First-principles data

Task: estimate the r2SCAN meta-GGA result for Gd2Mn2Ni5Cu3 [Cmc21].
Answer: ΔEf -0.25 eV/atom

Q: What does HSE06+D3 give for Cs3AgZnGaSb3 [P21/m] (no spin)?
A: The ΔEf is -0.41 eV/atom.